Simulation summary

With HSE06+D3(BJ), we obtain for ZrPtSe2Te2 (P3m1) an incompressibility of 54 GPa.
With PBEsol, we obtain for Ba2Bi2O7 (Imma) an incompressibility of 109 GPa.
Calculations on Ti2AgAl3 (P3m1) with PBEsol yield an incompressibility of 105 GPa.
With rVV10, we obtain for Y3AlHf2N4 (Cm) an incompressibility of 118 GPa.
Calculations on In2AlNSb2 (P3m1) with PBEsol yield an incompressibility of 55 GPa.
Calculations on Pt4Ag6LiAu (I4/mmm) with MACE-MPA-0 (machine-learned potential) yield an incompressibility of 112 GPa.
Calculations on MgRhNi2C (P4/mmm) with PBEsol yield an incompressibility of 203 GPa.
Calculations on KRbAl2O4 (I-4) with MACE-MPA-0 (machine-learned potential) yield an incompressibility of 69 GPa.
With SevenNet-l3i5 (machine-learned potential), we obtain for CsScTe2 (R-3m) an incompressibility of 28 GPa.
With PBEsol, we obtain for ZnIn2S2Te2 (P1) an incompressibility of 33 GPa.
Calculations on Pd4Ni (I4/mmm) with MEAM (force field) yield an incompressibility of 192 GPa.
Calculations on Al7As4Sb3 (R3m) with SevenNet-0 (machine-learned potential) yield an incompressibility of 56 GPa.